{"compound": "CoNi3Si8", "space_group": "Pm-3m", "system": "-0.75% uniaxial strain along [110]", "method": "r2SCAN", "electron-phonon coupling constant λ": 0.161, "electrons' mean free path at 300 K [nm]": 30.35}
{"compound": "CoGa2", "space_group": "P4/mmm", "system": "+1% (110) biaxial strain", "method": "r2SCAN", "electron-phonon coupling constant λ": 0.363, "electrons' mean free path at 300 K [nm]": 11.92}
{"compound": "Ti2Mo2C3N", "space_group": "Cmmm", "method": "PBEsol", "electron-phonon coupling constant λ": 0.542, "electrons' mean free path at 300 K [nm]": 4.699}
{"compound": "A15 Mo3Al", "space_group": "Pm-3n", "method": "r2SCAN", "electron-phonon coupling constant λ": 0.331, "electrons' mean free path at 300 K [nm]": 7.125}